First-principles data

formula & symmetry & functional & result \\
\hline
Sc3Ru2 & I4/mmm & r²SCAN & worst-axis resistivity scaling figure of merit ρ0 × λ 15.5 ×10⁻¹⁶ Ω m² \\
TiV2W2 & P21/m & r²SCAN & worst-axis resistivity scaling figure of merit ρ0 × λ 14.0 ×10⁻¹⁶ Ω m² \\
Y₄Pt₂Zn & R-3m & r²SCAN & worst-axis resistivity scaling figure of merit ρ0 × λ 20.3 ×10⁻¹⁶ Ω m² \\
Mg₂NiGa₈ & P4/mmm & r²SCAN & worst-axis resistivity scaling figure of merit ρ0 × λ 11.7 ×10⁻¹⁶ Ω m² \\
YbCuAl2 & R-3m & r²SCAN & worst-axis resistivity scaling figure of merit ρ0 × λ 16.1 ×10⁻¹⁶ Ω m² \\
La4SnPSe2 & P2/m & r²SCAN+rVV10 & worst-axis resistivity scaling figure of merit ρ0 × λ 31.5 ×10⁻¹⁶ Ω m² \\
Ti2Co2IrPtZn2 & P-4m2 & r²SCAN & worst-axis resistivity scaling figure of merit ρ0 × λ 19.9 ×10⁻¹⁶ Ω m² \\
Mg₅Pt₂AgIn₂ & P4/mbm & r²SCAN & worst-axis resistivity scaling figure of merit ρ0 × λ 18.8 ×10⁻¹⁶ Ω m² \\
La₈PtSn₂ & C2/m & r²SCAN & worst-axis resistivity scaling figure of merit ρ0 × λ 39.4 ×10⁻¹⁶ Ω m² \\
Sc₃PdAl₃Si₂ & P-62m & r²SCAN & worst-axis resistivity scaling figure of merit ρ0 × λ 28.5 ×10⁻¹⁶ Ω m² \\
Sc₃Zr₃CuTe₂ & P-62m & r²SCAN & worst-axis resistivity scaling figure of merit ρ0 × λ 134 ×10⁻¹⁶ Ω m² \\
Ti₄CuInN₂ & P-6m2 & r²SCAN & worst-axis resistivity scaling figure of merit ρ0 × λ 30.3 ×10⁻¹⁶ Ω m² \\
Ag₆ZnSn & P-1 & r²SCAN & worst-axis resistivity scaling figure of merit ρ0 × λ 15.5 ×10⁻¹⁶ Ω m² \\
LaNi₂BiAs & P4/nmm & r²SCAN & worst-axis resistivity scaling figure of merit ρ0 × λ 44.9 ×10⁻¹⁶ Ω m² \\
YFeNi₄ & Cmmm & r²SCAN & worst-axis resistivity scaling figure of merit ρ0 × λ 14.1 ×10⁻¹⁶ Ω m²; current spin polarization 32 % \\
Mn₃Al₂Ge & Cmmm & r²SCAN & worst-axis resistivity scaling figure of merit ρ0 × λ 23.0 ×10⁻¹⁶ Ω m² \\